First-principles data

We ran r2SCAN+SOC on LaSc2Al3 in P4/mmm and found that its density of states within about 0.2 eV of the Fermi level is 0.487 states/eV per atom.

When Ba2PdCu in Amm2 is calculated with TM, the density of states within about 0.2 eV of the Fermi level is 0.704 states/eV per atom and the mean Fermi velocity is 3.910 10⁵ m/s.

We ran r2SCAN meta-GGA on SrAgLaIn in P4mm and found that its density of states within about 0.2 eV of the Fermi level is 0.729 states/eV per atom, its Drude plasma energy (mean over directions) is 3.121 eV, its Drude plasma energy (in the basal plane) is 3.533 eV, its Drude plasma energy (along c) is 2.065 eV, its resistivity times mean free path, ρλ (mean over directions) is 19.96 10⁻¹⁶ Ω m² and its resistivity times mean free path, ρλ (in the basal plane) is 15.57 10⁻¹⁶ Ω m².

When BaGeP in P-6m2 is calculated with HSE03, the density of states within about 0.2 eV of the Fermi level is 0.386 states/eV per atom and the mean Fermi velocity is 7.299 10⁵ m/s.

When TiIrPtAu in Pmmm is calculated with optB88-vdW, the density of states within about 0.2 eV of the Fermi level is 0.474 states/eV per atom and the mean Fermi velocity is 2.648 10⁵ m/s.

We ran rVV10 on Hf2VSe4Te2 in P3m1 and found that its density of states within about 0.2 eV of the Fermi level is 0.418 states/eV per atom, its spin polarisation near the Fermi level is 60.09 %, its shear modulus (Hill average) is 18.64 GPa, its Young's modulus (Hill average) is 47.08 GPa, its elastic constant C11 is 84.16 GPa and its elastic constant C12 is 28.94 GPa.

When SrLuPt2Ga2 in P-3m1 is calculated with vdW-DF, the density of states within about 0.2 eV of the Fermi level is 0.524 states/eV per atom.

We ran DFT (PBEsol) on hexagonal tantalum diboride (uniaxial [11-20] strain of -3%, laterally clamped) and found that its density of states within about 0.2 eV of the Fermi level is 0.325 states/eV per atom, its mean Fermi velocity is 8.985 10⁵ m/s, its energy relative to the unstrained cell is 17.59 meV/atom and its uniaxial stress, positive in tension is -21.56 GPa.

When WNiSi2 in Cm is calculated with DFT (PBEsol), the density of states within about 0.2 eV of the Fermi level is 0.438 states/eV per atom, the mean Fermi velocity is 3.575 10⁵ m/s, the shear modulus (Hill average) is 77.03 GPa, the Young's modulus (Hill average) is 206.6 GPa, the Drude plasma energy (mean over directions) is 3.712 eV and the resistivity times mean free path, ρλ (mean over directions) is 15.61 10⁻¹⁶ Ω m².

We ran PBEsol+SOC on AgV2Ga4 in I4/mmm and found that its density of states within about 0.2 eV of the Fermi level is 0.616 states/eV per atom.

We ran LDA (VWN) on Au4Ag2ZnCd in I4/mmm and found that its density of states within about 0.2 eV of the Fermi level is 0.292 states/eV per atom.

We ran r2SCAN meta-GGA on TiWGe2Si2 in F222 and found that its density of states within about 0.2 eV of the Fermi level is 0.336 states/eV per atom, its Drude plasma energy (mean over directions) is 3.330 eV and its resistivity times mean free path, ρλ (mean over directions) is 21.06 10⁻¹⁶ Ω m².

We ran SOGGA on BaSrNb2O6 in Fm-3m (external pressure of 7.5 GPa) and found that its density of states within about 0.2 eV of the Fermi level is 0.220 states/eV per atom.

We ran HSE06 hybrid DFT on ScSe (scandium monoselenide) in P-6m2 and found that its density of states within about 0.2 eV of the Fermi level is 1.109 states/eV per atom and its mean Fermi velocity is 2.977 10⁵ m/s.

When Pt2Cd in P-3m1 (same cell size and shape as Pt2Ag) is calculated with WC, the density of states within about 0.2 eV of the Fermi level is 0.509 states/eV per atom and the mean Fermi velocity is 6.790 10⁵ m/s.

We ran r2SCAN meta-GGA on TaW5Nb2 in I4/mmm (on the lattice of TaW5Mo2) and found that its density of states within about 0.2 eV of the Fermi level is 0.429 states/eV per atom.